DFT results

Formula  Symmetry  Case  measured  Functional  Remark  Result
IrPt7Ge2Si6  Pm  -  -  PBE  -  energy of formation -0.62 eV per atom
α-Ti2O3  -  -  -  PBEsol  doubtful  density of states within about 0.2 eV of the Fermi level 0.424 states/eV per atom
Si  -  -  highest zone-centre phonon 520 cm⁻¹ (Raman scattering)  TPSS  without LO-TO splitting  top optical phonon 508 cm⁻¹
GaInBN3  #156  -  -  LDA  -  volume 10.5 Å³ per atom
CdSnO2  #11  pressure: 2 GPa  -  r2SCAN  -  calculated band gap 0.58 eV
ScInAl2O6  #146  -3% [0001] uniaxial strain  -  PBE  -  mean electron mass 0.40 electron masses
PtCoSi  #216  -  -  SevenNet-0 (machine-learned potential)  -  shear modulus (Hill average) 42.80 GPa; Young's modulus (Hill average) 120.0 GPa; elastic constant C11 252.7 GPa; elastic constant C12 178.3 GPa; elastic constant C44 47.01 GPa; Poisson's ratio (Hill average) 0.402
Ba5MoMn4O15  #65  -  -  PBE+U  -  energy of formation -2.53 eV per atom